DFT results

Calculations on GaCoW₂ [P4/nmm, No. 129] with r2SCAN yield a shear modulus μ of 115 GPa and a Young's modulus E of 293 GPa.

Calculations on PtCuKS₃ [C2/m, No. 12] with r2SCAN yield a shear modulus μ of 26 GPa and a Young's modulus E of 67 GPa.